r²SCAN predicts that tungsten molybdenum nitride (W₄MoN₅) [Cm] (+2% uniaxial deformation along [100]) has a density of states within about 0.2 eV of the Fermi level of 0.519 states/eV per atom, an energy relative to the unstrained cell of 5.065 meV/atom and a uniaxial stress, positive in tension of 7.814 GPa.
GGA-PBEsol predicts that GeLaSi [I-4m2] has a density of states within about 0.2 eV of the Fermi level of 0.416 states/eV per atom.
GGA-PBEsol predicts that orthorhombic PtSi [Pnma] (at 1.5 GPa) has a density of states within about 0.2 eV of the Fermi level of 0.230 states/eV per atom.
r²SCAN gives L12 Al₃Li a density of states within about 0.2 eV of the Fermi level of 0.302 states/eV per atom and a mean Fermi velocity of 12.24 10⁵ m/s.
GGA-PBE predicts that RhIrO4 [Cmmm] (+1% biaxial strain in the (100) plane) has a density of states within about 0.2 eV of the Fermi level of 0.553 states/eV per atom, an energy relative to the unstrained cell of 3.784 meV/atom and a mean in-plane stress, positive in tension of 5.731 GPa.
rVV10 gives ZrSi3C2Ge2 [R3m] (at 10 GPa) (remark: doubtful) a density of states within about 0.2 eV of the Fermi level of 0.351 states/eV per atom.
DFT-LDA predicts that manganese ruthenium arsenide (MnRuAs) [P-62m] has a density of states within about 0.2 eV of the Fermi level of 0.678 states/eV per atom, a spin polarisation near the Fermi level of -15.26 % and a largest spin moment on one atom of 3.280 μB.
r²SCAN gives SiSn [R3m] (applied [1-100]–[11-20] shear of +5.4%) a density of states within about 0.2 eV of the Fermi level of 0.082 states/eV per atom.
r²SCAN gives tantalum niobium phosphide (TaNbP₂) [P-6m2] (at 4 GPa) a density of states within about 0.2 eV of the Fermi level of 0.150 states/eV per atom and a mean Fermi velocity of 4.183 10⁵ m/s.
GGA-PBEsol gives ReRu₃ intermetallic [P6₃/mmc] a density of states within about 0.2 eV of the Fermi level of 0.689 states/eV per atom.
r²SCAN gives CGe₄PbSi₄ [Imm2] ((001) in-plane biaxial strain of +3%, no out-of-plane cell relaxation) (remark: doubtful) a density of states within about 0.2 eV of the Fermi level of 0.105 states/eV per atom.
rSCAN predicts that an atomically thin sheet of platinum telluride (Pt₃Te₂) (under an in-plane biaxial strain of +2%) (remark: doubtful) has a density of states within about 0.2 eV of the Fermi level of 0.329 states/eV per atom.
rSCAN gives MoTiN2 [P-6m2] a density of states within about 0.2 eV of the Fermi level of 0.580 states/eV per atom and a mean Fermi velocity of 2.521 10⁵ m/s.
rev-vdW-DF2 predicts that WNiAl3 [I4mm] (at 10 GPa) has a density of states within about 0.2 eV of the Fermi level of 0.607 states/eV per atom.
r2SCAN+D3(BJ) predicts that AlB₃N₃P [Pmm2] has a density of states within about 0.2 eV of the Fermi level of 0.201 states/eV per atom.
AM05 gives BrNbSb [P3m1] ((0001) biaxial strain, ε = +1%) a density of states within about 0.2 eV of the Fermi level of 0.759 states/eV per atom and a mean Fermi velocity of 3.299 10⁵ m/s.
DFT-LDA gives CoRuAl [F-43m] (remark: doubtful) a density of states within about 0.2 eV of the Fermi level of 0.799 states/eV per atom and a spin polarisation near the Fermi level of 19.30 %.
GGA-PBE gives Al2Cu [I4/mmm] (+1% uniaxial strain along [100]) a density of states within about 0.2 eV of the Fermi level of 0.367 states/eV per atom and a uniaxial stress, positive in tension of 1.264 GPa.
GFN1-xTB (tight binding) predicts that Ge₅Si₂Sn [R3m] ((0001) biaxial strain, ε = -0.75%) has a density of states within about 0.2 eV of the Fermi level of 0.073 states/eV per atom, an energy relative to the unstrained cell of 1.210 meV/atom and a mean in-plane stress, positive in tension of -0.971 GPa.
GGA-PBEsol predicts that Lu2Sc2Si3 [P-6m2] (at 2 GPa) has a density of states within about 0.2 eV of the Fermi level of 0.714 states/eV per atom.
revTPSS gives tantalum vanadium carbide (Ta₂VC₃) [I4/mmm] ((001) biaxial strain, ε = +0.75%) a density of states within about 0.2 eV of the Fermi level of 0.411 states/eV per atom, an energy relative to the unstrained cell of 2.641 meV/atom and a mean in-plane stress, positive in tension of 5.985 GPa.
GGA-PBEsol gives hexagonal NiSb ((0001) in-plane biaxial strain of +2%, no out-of-plane cell relaxation) a density of states within about 0.2 eV of the Fermi level of 0.569 states/eV per atom, a mean Fermi velocity of 5.705 10⁵ m/s, an energy relative to the unstrained cell of 11.39 meV/atom and a mean in-plane stress, positive in tension of 5.260 GPa.
SCAN gives LaY intermetallic [P-6m2] ((0001) biaxial strain, ε = +1.2%) a density of states within about 0.2 eV of the Fermi level of 1.902 states/eV per atom, a mean Fermi velocity of 2.699 10⁵ m/s, an energy relative to the unstrained cell of 1.505 meV/atom and a mean in-plane stress, positive in tension of 0.658 GPa.
DFT-LDA gives PdPt [R-3m] (on the lattice of PdNi) (remark: doubtful) a density of states within about 0.2 eV of the Fermi level of 1.324 states/eV per atom.
DFT-LDA predicts that ScSe₂Te₂V [P-6m2] ((0001) in-plane biaxial strain of +2%, no out-of-plane cell relaxation) has a density of states within about 0.2 eV of the Fermi level of 0.590 states/eV per atom, a spin polarisation near the Fermi level of -24.89 % and a largest spin moment on one atom of 1.050 μB.
GGA-PBEsol gives PtIrGeSi [Pmn21] (+2% uniaxial strain along [010]) a density of states within about 0.2 eV of the Fermi level of 0.181 states/eV per atom, an energy relative to the unstrained cell of 4.965 meV/atom and a uniaxial stress, positive in tension of 5.005 GPa.
PBEsol+SOC gives C11b MoSi₂ ((110) biaxial strain, ε = +0.75%) a density of states within about 0.2 eV of the Fermi level of 0.093 states/eV per atom.
MS2 predicts that Ni3AgCu2Bi2 [Pmm2] (-2.4% uniaxial strain along [010]) has a density of states within about 0.2 eV of the Fermi level of 0.626 states/eV per atom.
r²SCAN predicts that hcp Y [P63/mmc] has a density of states within about 0.2 eV of the Fermi level of 1.865 states/eV per atom.
r2SCAN+rVV10 predicts that vanadium hafnium silicide (V₂HfSi) [Fm-3m] (+3% uniaxial deformation along [001]) (remark: doubtful) has a density of states within about 0.2 eV of the Fermi level of 0.868 states/eV per atom and a mean Fermi velocity of 2.084 10⁵ m/s.
r²SCAN predicts that hafnium telluride (HfTe₂) [P-3m1] has a density of states within about 0.2 eV of the Fermi level of 0.225 states/eV per atom and a mean Fermi velocity of 4.693 10⁵ m/s.
GGA-PBE gives an atomically thin sheet of S₃SeTaW (uniaxial strain εyy = -2%, y in-plane and ⊥ shortest lattice vector) a density of states within about 0.2 eV of the Fermi level of 0.505 states/eV per atom, an energy relative to the unstrained cell of 4.793 meV/atom and a uniaxial stress, positive in tension of -2.302 N/m.